Simulation summary

[MACE-MPA-0 (machine-learned potential)] RbSrTlCl6 (space group P312): formation enthalpy = -1.72 eV atom⁻¹
[DFT (LDA)] IrTiSi2 (space group Pmn21, #31) (remark: doubtful: it includes the strain energy of another functional's geometry): formation enthalpy = -0.65 eV atom⁻¹